First-principles data

When the etch step (*N)2(*NH)SiCl + HCl(g) + H2O(g) → (*N)(*NH)SiCl2 + *NH + H2O(g) (HCl breaking the Si-N back bond (to *N), with H2O as the proton's relay) on β-Si₃N₄(0001) with NH₂ and NH coverages of 6.0 and 6.0 nm⁻² (cell area 1.50 nm²) is calculated with r2SCAN+rVV10, the highest occupied level of the slab relative to the vacuum level before reaction is -4.51 eV, the E_LUMO (slab, before reaction, vs. vacuum) is -0.60 eV, the vacuum-aligned highest occupied level of the product slab, free of gaseous products is -4.88 eV and the lowest unoccupied energy level of the slab relative to vacuum after the reaction step and removal of any gaseous product is -0.91 eV.